DFT results

Q: What does r2SCAN+rVV10 give for a C atom (bonded to 3 H and Ga; C-Ga 1.96 Å) of intact adsorbed GaMe3 on HfO2(-111) (monoclinic, clean surface) (surface concentration Γ = 0.76 nm⁻²)?
A: The bond length C-H is 1.09 Å and the height above the adsorbate-free surface's top heavy atom is 3.0 Å.